tungsten hemicarbide [No. 162], vacancy-mediated Nb diffusion, W-site substitutional–vacancy pair, vacancy also on the W site / r²SCAN (remark: this method missed its lab check) / activation energy of diffusion at a fixed vacancy concentration: 3.02 eV
cobalt disilicide [No. 225], vacancy-mediated Y diffusion, Co-site substitutional–vacancy pair, vacancy also on the Co site / r²SCAN (remark: this method missed its lab check) / activation energy of diffusion at a fixed vacancy concentration: 1.25 eV
hafnium diboride [No. 191], vacancy-mediated Zr diffusion, Hf-site substitutional–vacancy pair, vacancy also on the Hf site / RPBE on r²SCAN geometries (remark: the same calculation in r2SCAN missed its lab check; may not be converged with the cell's size) / activation energy of diffusion at a fixed vacancy concentration: 6.36 eV
niobium diboride [No. 191], vacancy-mediated vanadium diffusion, Nb-site substitutional–vacancy pair, vacancy also on the Nb site / RPBE on r²SCAN geometries (remark: the same calculation in r2SCAN missed its lab check) / activation energy of diffusion at a fixed vacancy concentration: 5.43 eV